Calculations on gaseous Hf(NH2)4⁺ (doublet, cation of: tetraamidohafnium) with ωB97X-D3(BJ) yield a Hirshfeld charge on the Hf atom of 0.92 e, a least positive Hirshfeld charge on one amido ligand of -0.09 e, a most positive Hirshfeld charge on one amido ligand of 0.29 e, a Hirshfeld spin population on the Hf atom of -0.02, a lowest Hirshfeld spin population on one amido ligand of 0.01 and a highest Hirshfeld spin population on one amido ligand of 0.82.
Calculations on the gas-phase reaction BH2Br → BH + HBr with ωB97M(2)//PBE0-D3(BJ) (remark: not checked against measurements; the saddle lies below the separated products) yield an activation enthalpy at 298 K (one step) of 426.8 kJ/mol.
With r2SCAN-D4//ωB97X-D3(BJ), we obtain for ion-pair production in the gas phase (e + PFBr2 → PBr2⁺ + F⁻ + e) (remark: not checked against measurements) a thermochemical threshold energy at 0 K of 9.99 eV.
With r2SCAN+rVV10, we obtain for wz-GaN with a cation-site Sc concentration of 66.7% (zero pressure, one Sc32Ga16N48 SQS, single-domain state) (remark: not checked against measurements) an elastic constant C11 of 259 GPa, an elastic constant C12 of 179 GPa, an elastic constant C13 of 121 GPa, an elastic constant C33 of 154 GPa and an elastic constant C44 of 119 GPa.
Calculations on the gas-phase reaction Se(OiPr)2 → Se(OiPr) + OiPr with CCSD(T)//PBE0-D3(BJ) (remark: not checked against measurements) yield a bond dissociation enthalpy at 298 K of 252.6 kJ/mol.
With LAK + Boltzmann transport with a constant mean free path, we obtain for fluorite-type NbH2 in Fm-3m, no. 225 (r²SCAN geometry) (remark: not checked against measurements) a transverse orbital magnetoresistance Δρ/ρ (averaged over three axes, with field times mean free path at 100 T nm) of 0.44 %, a transverse orbital magnetoresistance Δρ/ρ (averaged over three axes, with field times mean free path at 1000 T nm) of 14 %, a longitudinal orbital magnetoresistance Δρ/ρ (averaged over three axes, with field times mean free path at 100 T nm) of 0.11 % and a longitudinal orbital magnetoresistance Δρ/ρ (averaged over three axes, with field times mean free path at 1000 T nm) of 3.5 %.
With PBEsol (partly with r2SCAN force constants) + T-matrix and Boltzmann transport, we obtain for a La substitutional on Zn (LaZn) in GaInZnO4 in R3m, no. 160 (ordered structure, charge state +1, phonon-carrier scattering neglected, defect concentration 1×10²⁰ cm⁻³, directionally averaged) (remark: the same calculation in r2SCAN missed its lab check on dopants that give free carriers; the defect's scattering is probably a little low; the real, disordered material conducts heat much less well) a lattice thermal conductivity at 200 K of 20.8 W/(m K), a lattice thermal conductivity at 400 K of 10.7 W/(m K) and a lattice thermal conductivity at 600 K of 7.38 W/(m K).
With r2SCAN molecular dynamics, we obtain for the recoil ejection of H from the surface of dimerized Si0.5Ge0.5(100) (2×1) with one H adsorbed on every dimer atom (T = 0 K, cell area A = 1.22 nm², E_recoil = 3.324 eV, outward and ⊥ surface, outermost H bound to 1 surface Ge, single trajectory) a rise of the H (at 2.26 fs) of 0.53 Å, a rise of the H (at 5.23 fs) of 1.05 Å, a rise of the H (at 9.63 fs) of 1.56 Å and a rise of the H (at 15.85 fs) of 2.05 Å.
Calculations on α-cristobalite SiO2(101) with 4.9 × 10^14 cm⁻² single silanols, after adsorbing 1.2 × 10^14 cm⁻² HCl (surface area of 1.63 nm² per cell) with r2SCAN+rVV10 yield a mean Bader charge (added Cl bonded to 1 Si) of -0.79 e and a mean Cl-Si bond length (added Cl bonded to 1 Si) of 2.039 Å.
With r2SCAN meta-GGA, we obtain for wurtzite GaN with Li on 4.17% of the cation sites and Nb on 4.17% of the cation sites (stress-free, one quasi-random Ga44Li2Nb2N48 cell) (remark: not checked against measurements) an electromechanical coupling kt² of 1.7 %.
Calculations on H interstitial migration in AlIr in Pm-3m, no. 221 (H2 pressure of 1 bar, dilute-solution approximation, neglecting tunneling and compound formation) with RPBE + harmonic transition-state theory on rescaled r2SCAN geometries and vibrations (remark: not checked against measurements; the real crystal is probably full of vacancies, unlike this ideal one) yield a log10 of the permeability in atoms/(m s) (100 °C) of -11.0, a log10 of the permeability in atoms/(m s) (400 °C) of 2.6 and a log10 of the permeability in atoms/(m s) (800 °C) of 8.9.
Calculations on the elementary step Al(CH3CH(CH2)CH3)F* → CH3CH(CH2)CH3* + AlF* on Al3Ta(110) (Al termination) with rev-vdW-DF2 (remark: this method missed its lab check; the saddle has no imaginary mode on a rigid slab) yield an activation barrier from the adsorbed reactant of 0.85 eV.
Calculations on the reaction Si-H + NH3 → Si-NH2 + H2 of one molecule with one Si-H bond in amorphous hydrogenated silicon carbide (a-SiC:H) containing 42 at.% hydrogen (Si40C44H60 model) (attack at Si bearing 1 H and 3 C, leaving H attached to 1 Si, at one 1.5 Å bond selected for a low-energy product) with PBE0-D3(BJ) on r2SCAN+rVV10 geometries (remark: the same calculation in r2SCAN+rVV10 missed its lab check on reaction energies; the glass is a bond-switching model) yield a reaction energy (from the free gas and the empty glass, with the by-product removed to the gas, negative if favourable) of -0.39 eV.
Calculations on a single Ru adatom on a coherently strained Pt bilayer on a substrate of Ir(111) with transition-state theory on r2SCAN+rVV10 (remark: not checked against measurements; the added element's arrangement is assumed; only a scale, as the barrier is under 3 kT) yield a rate per path of hopping in the easiest direction (400 °C) of 1.3e+11 s⁻¹.
With RPBE, we obtain for N interstitial migration in Co in Fm-3m, no. 225 (FM state, at the energy maximum along the 3D migration path, N 4-fold coordinated to Co) (remark: rough, from a coarse k-mesh) a relaxation volume of 7.8 Å³.
With ωB97M-V/SMD//B3LYP-D4 with no outer waters, we obtain for the aqueous species C5H2F6O2 (singlet, closed by a hydrogen bond from an acidic OH to another of its oxygens, protonated at carbonyl O; ligand, in any protonation state: hexafluoroacetylacetonate) a HOMO energy of -10.153 eV, a LUMO energy (may be a diffuse state) of -0.490 eV, a continuum solvation energy of -0.7 kJ/mol and a dipole moment of 1.08 D.